DFT results

Task: estimate the DFT (LDA) result for LuNiGa5 intermetallic (P4/mmm).
Answer: electronic DOS in a window of about ±0.2 eV centered on the Fermi energy 0.371 states/eV per atom

Task: estimate the DFT-PBEsol result for Cu9In4 (P-43m) (at 7.5 GPa).
Answer: average volume per atom 13.5 Å^3/atom

Q: What does PET-OMat-S (machine-learned potential) give for Ti3VTe6 (titanium vanadium telluride) (R-3)?
A: The average volume per atom is 25.0 Å^3/atom.

Task: estimate the mBJ result for carbon dioxide-III (2 GPa).
Answer: me* 1.77 m0

Task: estimate the SevenNet-0 (machine-learned potential) result for Y2Ni3 intermetallic (Cmce) (remark: without LO-TO splitting).
Answer: top zone-centre optical mode 243 1/cm

Q: What does SevenNet-l3i5 (machine-learned potential) give for Cs2CaSnO4 (cesium calcium tin oxide) (P2/m)?
A: The formation energy from the elements is -1.78 eV/atom.

Task: estimate the DFT-r2SCAN result for Sr2Pt6Si (strontium platinum silicide) (C2/m) (uniaxial [100] strain of +1.5%).
Answer: electronic DOS in a window of about ±0.2 eV centered on the Fermi energy 0.306 states/eV per atom, elastic strain energy 1.950 meV per atom and uniaxial tensile stress (negative in compression) 2.311 GPa

Q: What does rev-vdW-DF2 give for CaO4 (calcium oxide) (P2/m)?
A: The formation energy from the elements is -1.19 eV/atom.

Q: What does PET-OMat-S (machine-learned potential) give for LiSeAsS (Cm)?
A: The average volume per atom is 21.0 Å^3/atom.

Q: What does DFT-r2SCAN give for CsSnPBr6 (P312)?
A: The density ρ is 3.451 g/cm3, the mean distance to the closest neighbouring atom is 2.752 Å, the unit cell dimension a is 7.253 Å, the c-axis length is 8.049 Å and the average nearest-neighbor distance at the 6-coordinate P site is 2.594 Å.

Q: What does rMS-RPBEl give for Pt2Al intermetallic (Pmma) ((100) biaxial strain, ε∥ = -3%, ε⊥ = 0)?
A: The electronic DOS in a window of about ±0.4 eV centered on the Fermi energy is 0.220 states/eV per atom.

Task: estimate the r2SCAN-L result for ordered Zr1.5Ti1.5Sn (P-6m2).
Answer: average volume per atom 20.3 Å^3/atom

Task: estimate the PET-OMat-S (machine-learned potential) result for Li2InGaTe4 (I-42m).
Answer: Voigt–Reuss–Hill shear modulus 12.00 GPa, E_Hill 31.19 GPa, elastic modulus C11 38.10 GPa, elastic modulus C12 25.29 GPa, elastic modulus C13 17.82 GPa and elastic modulus C33 36.86 GPa

Q: What does SCAN give for TiRu3Al5 intermetallic (Imm2) (10 GPa)?
A: The calculated band gap is 0.00 eV.

Q: What does DFT-r2SCAN give for RuNi4Al5 intermetallic (P4/mmm) (+1.5% strain along the [001] axis, no transverse cell relaxation)?
A: The calculated band gap is 0.00 eV.

Q: What does DFT-PBEsol give for CaNi2As2 (calcium nickel arsenide) (P4/nmm) (biaxial ε∥ = -1.5%, (001) plane) (remark: doubtful: the k-mesh, or the interpolation on it, may be too coarse)?
A: The electronic DOS in a window of about ±0.2 eV centered on the Fermi energy is 0.579 states/eV per atom.

Task: estimate the DFT (LDA) result for BaSnBi2 (Cmcm).
Answer: electronic DOS in a window of about ±0.2 eV centered on the Fermi energy 0.445 states/eV per atom

Task: estimate the DFT-PBEsol result for TaW2Mo8 intermetallic (C2/m).
Answer: electronic DOS in a window of about ±0.4 eV centered on the Fermi energy 0.546 states/eV per atom, Voigt–Reuss–Hill shear modulus 129.9 GPa, E_Hill 337.9 GPa, isotropic Poisson ratio (VRH) 0.300, aggregate compressional wave velocity VP 5.973 km/s and aggregate shear-wave velocity VS 3.192 km/s

Task: estimate the MACE-MPA-0 (machine-learned potential) result for YZrGe (yttrium zirconium germanide) (P4/nmm).
Answer: bulk modulus K 78 GPa

Q: What does DFT-HSE06 give for TaRuFeAl intermetallic (F-43m)?
A: The me* is 0.24 m0.

Q: What does DFT-r2SCAN give for Ga3AlNP3 (R3m)?
A: The R(589 nm) is 26.94 %, the n at 589 nm is 3.146, the k (589 nm) is 0.190, the n at 193 nm is 1.923 and the k (193 nm) is 2.622.

Task: estimate the SOGGA result for Pt4CuZn3 (I4/mmm) (remark: doubtful: it includes the strain energy of another functional's geometry).
Answer: formation energy from the elements -0.46 eV/atom

Task: estimate the DFT-HSE06 result for Mg2Ge2BiSb3 (C2).
Answer: calculated smallest valence-to-conduction band gap at the same k-point 0.604 eV

Q: What does DFT-PBEsol give for Sr2LuBiO6 (C2/m)?
A: The average volume per atom is 14.5 Å^3/atom.